First-principles data

| Formula | Symmetry | Theory | Density [g/cm³] | Energy above competing phases [meV/atom] | Cohesive energy [eV/atom] |
|---|---|---|---|---|---|
| Ba$_{4}$CuNiTi$_{2}$O$_{12}$ | C2/m | r²SCAN | 5.91 | 42 | 5.57 |